Task: estimate the rVV10 result for Sn3PtS6Se2 (P3m1) (-1.2% uniaxial strain along [11-20]).
Answer: lowest q = 0 optical phonon frequency ν_opt (minus sign if imaginary) 16.22 cm-1

Q: What does GGA-PBEsol give for Ba2AuCu (R3m) (+2.4% uniaxial strain along [1-100], other dimensions held)?
A: The lowest q = 0 optical phonon frequency ν_opt (minus sign if imaginary) is 45.78 cm-1.

Q: What does r²SCAN give for Bi2TlO4F (C2/m)?
A: The lowest q = 0 optical phonon frequency ν_opt (minus sign if imaginary) is 50.81 cm-1, the one-third of the trace of the high-frequency dielectric tensor is 5.913 and the long-wavelength refractive index n∞ averaged over polarisation directions is 2.432.

Q: What does r²SCAN give for ZrTi2Pd3Si3 (P3m1)?
A: The lowest q = 0 optical phonon frequency ν_opt (minus sign if imaginary) is 84.07 cm-1.